DFT results

Fe5Al8 (I-43m), Zn substituting for Fe (13-fold site), 1 in 10 / HISS / DOS within ~0.4 eV of E_F: 0.263 states/eV per atom / spin polarisation near the Fermi level: -1.44 % / net magnetic moment of the simulation cell (spin only): 21.51 Bohr magnetons / largest atomic spin magnetic moment: 2.895 Bohr magnetons
molybdenum tungsten platinum silicide MoWPt4Si6 (Pm, No. 6) / MS0 / DOS within ~0.4 eV of E_F: 0.190 states/eV per atom / energy of mixing ΔE_mix (reference states: MoPt2Si3 and WPt2Si3, both in space group Pmc21): -0.515 meV/atom
Ag2ZnIn intermetallic (I4/mmm, No. 139), Cd replacing Ag, 1 in 16 / r2SCAN / DOS within ~0.4 eV of E_F: 0.297 states/eV per atom
D019 WIr3 (P63/mmc, No. 194), Rh replacing W, 1 in 6 / HSE06 / DOS within ~0.4 eV of E_F: 0.513 states/eV per atom
indium bismuth selenide InBi4Se7 (P-3m1, No. 164) / rVV10 / DOS within ~0.4 eV of E_F: 0.243 states/eV per atom
PdNi5Se8 (I-4m2) / HISS / DOS within ~0.4 eV of E_F: 0.393 states/eV per atom
Pd8In2Bi intermetallic (P4/mmm, No. 123) / PBEsol / DOS within ~0.4 eV of E_F: 0.485 states/eV per atom
Pd2Au3Cu intermetallic (C2/m, No. 12), neutral Au on the Pd site (site 3 of 3), 36-atom cell / r2SCAN / DOS within ~0.4 eV of E_F: 0.377 states/eV per atom
tantalum titanium carbide TaTi2C3 (P-3m1, No. 164), P replacing C (next to 3 Ta and 3 Ti), 1 in 12 / PBEsol / DOS within ~0.4 eV of E_F: 0.260 states/eV per atom
calcium platinum antimonide CaPtSb (Pnma, No. 62) / HISS / DOS within ~0.4 eV of E_F: 0.318 states/eV per atom
Zr3Pd2In intermetallic (P4/mmm, No. 123), Ag replacing In, 1 in 4 / r2SCAN / DOS within ~0.4 eV of E_F: 0.928 states/eV per atom
Ca3FeN3 (P63/m), neutral N vacancy, 28-atom cell / PBEsol / DOS within ~0.4 eV of E_F: 0.431 states/eV per atom / spin polarisation near the Fermi level: -3.21 % / net magnetic moment of the simulation cell (spin only): 0.645 Bohr magnetons / largest atomic spin magnetic moment: 1.746 Bohr magnetons
A15 triniobium aluminide (Pm-3n, No. 223) / OFR2 / DOS within ~0.4 eV of E_F: 1.258 states/eV per atom
HfTaPd6 intermetallic (P63/mmc, No. 194), neutral Pd on the Ta site, 48-atom cell / BLYP / DOS within ~0.4 eV of E_F: 0.298 states/eV per atom
Pt2AgSn4 (R-3m), Ga substituting for Sn (4-fold site), 1 in 16 / rev-vdW-DF2 / DOS within ~0.4 eV of E_F: 0.359 states/eV per atom
palladium nickel germanide PdNiGe (P4/nmm, No. 129), Mg replacing Pd, 1 in 8 / v2-sregTM / DOS within ~0.4 eV of E_F: 0.389 states/eV per atom
Sr3Cu4Al2 intermetallic (C2/m, No. 12), Ba replacing Sr (15-fold site), 1 in 9 / HSE06 / DOS within ~0.4 eV of E_F: 0.417 states/eV per atom
ZrIrAlGa intermetallic (Cmc21, No. 36) / TASK / DOS within ~0.4 eV of E_F: 0.401 states/eV per atom
neptunium diboride (NpB2) (P6/mmm, No. 191), neutral vacancy on the Np sublattice, 24-atom cell / r2SCAN / DOS within ~0.4 eV of E_F: 0.712 states/eV per atom / net magnetic moment of the simulation cell (spin only): 0.065 Bohr magnetons / largest atomic spin magnetic moment: 3.250 Bohr magnetons
niobium telluride Nb3Te (Pm-3n, No. 223), Li replacing Nb, 16.7% Li / vdW-DF3-opt1 / DOS within ~0.4 eV of E_F: 0.684 states/eV per atom
hafnium molybdenum oxide HfMoO4 (Cmmm, No. 65), neutral vacancy on the O sublattice (next to 1 Hf and 2 Mo), 24-atom cell / PBEsol / DOS within ~0.4 eV of E_F: 0.420 states/eV per atom / spin polarisation near the Fermi level: 75.52 % / net magnetic moment of the simulation cell (spin only): 8 Bohr magnetons / largest atomic spin magnetic moment: 1.206 Bohr magnetons
Hf2TaNb3N6 (P3m1), neutral Hf vacancy (site 1 of 2), 48-atom cell / PBEsol / DOS within ~0.4 eV of E_F: 0.283 states/eV per atom
Sc2IrPt (Cmmm) / r2SCAN+SOC / DOS within ~0.4 eV of E_F: 0.476 states/eV per atom
AsP (P21/m, No. 11), Si replacing As, 1 in 16 / HISS / DOS within ~0.4 eV of E_F: 0.069 states/eV per atom
Zr4P3S (R-3m, No. 166), neutral P on the S site, 32-atom cell / HSEsol / DOS within ~0.4 eV of E_F: 0.362 states/eV per atom
palladium tin telluride Pd6SnTe2 (Cm, No. 8) / r2SCAN / DOS within ~0.4 eV of E_F: 0.432 states/eV per atom
Mg4PtSn intermetallic (R-3m, No. 166) / PBEsol / DOS within ~0.4 eV of E_F: 0.410 states/eV per atom / shear modulus (VRH average): 18.29 GPa / VRH Young's modulus: 49.31 GPa / elastic stiffness constant C11: 82.20 GPa / elastic stiffness constant C12: 40.51 GPa / elastic stiffness constant C13: 43.27 GPa
RuCuZn2 intermetallic (C2/m, No. 12), neutral O at an interstitial site, 36-atom cell / r2SCAN / DOS within ~0.4 eV of E_F: 0.536 states/eV per atom
Zr2Zn3Al3 intermetallic (Pmmm, No. 47), neutral Zn on the Zr site, 32-atom cell / HSE06 / DOS within ~0.4 eV of E_F: 0.265 states/eV per atom
L12 VCo3 / LDA / DOS within ~0.4 eV of E_F: 1.006 states/eV per atom
half-Heusler MgNiSb, Cd replacing Mg, 12.5% Cd / r2SCAN / DOS within ~0.4 eV of E_F: 0.459 states/eV per atom
ScTiNi2 intermetallic (P4/mmm, No. 123), Pt replacing Ni, 12.5% Pt / OFR2 / DOS within ~0.4 eV of E_F: 0.903 states/eV per atom